DFT results

DD-PBE0 on HSE06 geometries gives S on O's site next to W on Hf's site in monoclinic HfO2 (space group P21/c) (charge +1, spin 1/2, on the O site with 4 Hf at a mean 2.20 Å, about C1 symmetry, nucleus: Hf with 7 O at 2.03 to 2.24 Å, 3.23 Å from the atom with the most spin) a Voronoi spin population of the atom of 0.000 electrons.